{"compound": "SnPb3Se4", "space_group": "I4/mmm", "system": "(100)-oriented surface, 9.1 Å film", "method": "PET-OMat-S (machine-learned potential)", "E_surf [J/m²]": 0.20}
{"compound": "Ru2CoCuAl2", "space_group": "P4/mmm", "system": "(110) surface, 8.2 Å film", "method": "DFT-LDA", "remark": "doubtful: it includes the strain energy of another functional's geometry", "E_surf [J/m²]": 2.58}
{"compound": "ZnAuYLa", "space_group": "P4mm", "system": "(110)-oriented surface, 10.2 Å film", "method": "HSE06 hybrid DFT", "remark": "doubtful: it includes the strain energy of another functional's geometry", "E_surf [J/m²]": 0.92}
{"compound": "MoV10", "space_group": "C2/m", "system": "(001)-oriented surface, 16.8 Å film", "method": "HISS", "remark": "doubtful: it includes the strain energy of another functional's geometry", "E_surf [J/m²]": 3.08}
{"compound": "ZnRuLa", "space_group": "P-62m", "system": "(10-10)-oriented surface, 6.0 Å film", "method": "MS-B86bl", "remark": "doubtful: it includes the strain energy of another functional's geometry", "E_surf [J/m²]": 1.10}
{"compound": "Zn3AuIr2", "space_group": "P4/mmm", "system": "(110)-oriented surface, 8.7 Å film", "method": "HISS", "remark": "doubtful: it includes the strain energy of another functional's geometry", "E_surf [J/m²]": 1.75}
{"compound": "Au2MgSrGe2", "space_group": "P-3m1", "system": "(11-20)-oriented surface, 6.6 Å film", "method": "DFT-LDA", "remark": "doubtful: it includes the strain energy of another functional's geometry", "E_surf [J/m²]": 1.02}
{"compound": "Cu2YMg4", "space_group": "R-3m", "system": "(10-11)-oriented surface, 12.2 Å film", "method": "r2SCAN meta-GGA", "E_surf [J/m²]": 1.03}